DFT results

With r2SCAN+rVV10//rev-vdW-DF2, we obtain for SiH4(ads) → SiH3(ads) + H(ads) on RhSi(011) (MnP structure, b < a < c), Si termination, Si precoverage 12.6 nm⁻² (1.58 nm² cell) (remark: the same calculation in rev-vdW-DF2 missed its lab check on clean surfaces' barriers; the search may have missed a lower arrangement of the layer) an E_a from the adsorbed reactant of 0.34 eV, an E_a of the reverse step, with the products adsorbed apart as the reference of 1.29 eV and a transition-state energy referenced to the vapor-phase reactant of 0.08 eV.